{"formula": "Ca2Zn5Ge", "sg": "Cmcm", "xc": "r2SCAN", "lightness (L*)": 80, "CIE 1976 a* coordinate": -3, "b* value": 2, "CIELAB chroma": 4}
{"formula": "hexagonal ScAuSi", "sg": "P6_3mc, #186", "xc": "r2SCAN", "lightness (L*)": 78, "CIE 1976 a* coordinate": -1, "b* value": -2, "CIELAB chroma": 2}
{"formula": "monoclinic Y6P5S", "sg": "C2/m, #12", "xc": "r2SCAN", "lightness (L*)": 64, "CIE 1976 a* coordinate": 0.00, "b* value": 0.00, "CIELAB chroma": 0.00}
{"formula": "Hf4AlC2P", "sg": "P-6m2", "xc": "r2SCAN", "lightness (L*)": 73, "CIE 1976 a* coordinate": 4, "b* value": 2, "CIELAB chroma": 4}
{"formula": "hexagonal TaP", "sg": "P-6m2, #187", "xc": "r2SCAN", "lightness (L*)": 75, "CIE 1976 a* coordinate": 0.00, "b* value": 4, "CIELAB chroma": 4}
{"formula": "tetragonal HfNbGe2Sb2", "sg": "P4mm, #99", "xc": "r2SCAN", "lightness (L*)": 77, "CIE 1976 a* coordinate": -1, "b* value": -3, "CIELAB chroma": 3}
{"formula": "tetragonal SrCaPd5Ge2", "sg": "P4/mmm, #123", "xc": "r2SCAN", "lightness (L*)": 79, "CIE 1976 a* coordinate": 0.00, "b* value": 1, "CIELAB chroma": 1}
{"formula": "tetragonal TaVSi", "sg": "P4/nmm, #129", "xc": "r2SCAN", "lightness (L*)": 79, "CIE 1976 a* coordinate": -2, "b* value": 2, "CIELAB chroma": 2}
{"formula": "tetragonal Ba2Ag3Ga4Al", "sg": "P-4m2, #115", "xc": "r2SCAN", "lightness (L*)": 80, "CIE 1976 a* coordinate": 4, "b* value": 7, "CIELAB chroma": 8}
{"formula": "monoclinic YCu2Se3", "sg": "C2/m, #12", "xc": "r2SCAN", "lightness (L*)": 54, "CIE 1976 a* coordinate": -2, "b* value": -9, "CIELAB chroma": 9}
{"formula": "monoclinic Fe3Ni", "sg": "P2/m, #10", "xc": "r2SCAN", "lightness (L*)": 80, "CIE 1976 a* coordinate": 2, "b* value": 2, "CIELAB chroma": 3}
{"formula": "rhombohedral Ni3Zn2P", "sg": "R-3m, #166", "xc": "r2SCAN", "lightness (L*)": 79, "CIE 1976 a* coordinate": 2, "b* value": 8, "CIELAB chroma": 8}
{"formula": "tetragonal Ti2NbRh", "sg": "P4/mmm, #123", "xc": "r2SCAN", "lightness (L*)": 80, "CIE 1976 a* coordinate": 1, "b* value": 7, "CIELAB chroma": 7}
{"formula": "monoclinic La2Ir2Zn3", "sg": "C2/m, #12", "xc": "r2SCAN", "lightness (L*)": 76, "CIE 1976 a* coordinate": 1, "b* value": 3, "CIELAB chroma": 3}
{"formula": "monoclinic Zr2Ta", "sg": "Cm, #8", "xc": "r2SCAN", "lightness (L*)": 78, "CIE 1976 a* coordinate": 3, "b* value": 4, "CIELAB chroma": 5}
{"formula": "orthorhombic Ti3V2B6", "sg": "Cmmm, #65", "xc": "r2SCAN", "lightness (L*)": 76, "CIE 1976 a* coordinate": 0.00, "b* value": -1, "CIELAB chroma": 1}
{"formula": "cubic NdTl", "sg": "Pm-3m, #221", "xc": "r2SCAN", "lightness (L*)": 83, "CIE 1976 a* coordinate": -1, "b* value": 2, "CIELAB chroma": 2}
{"formula": "monoclinic Th4Ge3N2", "sg": "C2/m, #12", "xc": "r2SCAN", "lightness (L*)": 70, "CIE 1976 a* coordinate": 5, "b* value": -2, "CIELAB chroma": 6}
{"formula": "orthorhombic La2NiRu2", "sg": "Immm, #71", "xc": "r2SCAN", "lightness (L*)": 81, "CIE 1976 a* coordinate": -1, "b* value": 0.00, "CIELAB chroma": 1}
{"formula": "orthorhombic ScMg5Pd2", "sg": "Immm, #71", "xc": "r2SCAN", "lightness (L*)": 83, "CIE 1976 a* coordinate": 4, "b* value": 0.00, "CIELAB chroma": 4}
{"formula": "trigonal BaAgAu2Ga2", "sg": "P-3m1, #164", "xc": "r2SCAN", "lightness (L*)": 79, "CIE 1976 a* coordinate": 5, "b* value": 5, "CIELAB chroma": 7}
{"formula": "CaGaSi", "sg": "I41md", "xc": "r2SCAN", "lightness (L*)": 69, "CIE 1976 a* coordinate": -2, "b* value": -1, "CIELAB chroma": 2}
{"formula": "orthorhombic Ca2Ir3Al9", "sg": "Cmcm, #63", "xc": "r2SCAN", "lightness (L*)": 64, "CIE 1976 a* coordinate": 5, "b* value": -13, "CIELAB chroma": 14}
{"formula": "fluorite-type PtAl2", "xc": "r2SCAN", "lightness (L*)": 93, "CIE 1976 a* coordinate": -5, "b* value": 19, "CIELAB chroma": 20}